{"formula": "CrCuAl(001) slab", "sg": "P4/nmm, #129", "case": "8.4 Å film", "xc": "DFT-HSE06", "computed band gap [eV]": 0.00}
{"formula": "thortveitite-type Ca2As2O7", "sg": "C2/m", "case": "(110) surface, 16.6 Å film", "xc": "r2SCAN-L", "remark": "doubtful: the cells may differ in a second way, such as a distortion that only some of them made, so their differences needn't come from the stated change", "computed band gap [eV]": 4.03}
{"formula": "OsTlOCl₄", "sg": "C2/m, #12", "case": "two-dimensional (2D) nanosheet, 2 layers", "xc": "mBEEF", "computed band gap [eV]": 0.00}
{"formula": "Mn₆Ge₂P(101̄0) slab", "sg": "P6̄2m, #189", "case": "21.9 Å film", "xc": "r2SCAN+rVV10", "computed band gap [eV]": 0.00}
{"formula": "CrPtNi3", "sg": "C2/m", "case": "(100) surface, 6.3 Å film", "xc": "DFT-HSE06", "computed band gap [eV]": 0.00}
{"formula": "CaIrO₄(010) slab", "sg": "P2₁/c, #14", "case": "7.7 Å film", "xc": "DFT-HSE06", "remark": "doubtful", "computed band gap [eV]": 0.84}
{"formula": "Pd₂AuSi₄", "sg": "R3̄m, #166", "xc": "DFT-HSE06", "computed band gap [eV]": 0.00}
{"formula": "Ca₃Mg₄Sc(110) slab", "sg": "P4/mmm, #123", "case": "13.4 Å film", "xc": "r2SCAN+D3(BJ)", "computed band gap [eV]": 0.00}
{"formula": "Cu₈Si(100) slab", "sg": "I4/mmm, #139", "case": "7.5 Å film", "xc": "DFT-HSE06", "computed band gap [eV]": 0.00}
{"formula": "HfRh₆Al₅(010) slab", "sg": "Cmmm, #65", "case": "6.3 Å film", "xc": "DFT-r2SCAN", "computed band gap [eV]": 0.00}
{"formula": "Co₂Sb₃(112̄0) slab", "sg": "R3̄c, #167", "case": "9.6 Å film", "xc": "HISS", "computed band gap [eV]": 0.00}
{"formula": "MgCdTe2", "sg": "R3m", "case": "(11-20) surface, 4.6 Å film", "xc": "DFT-PBEsol", "computed band gap [eV]": 2.38}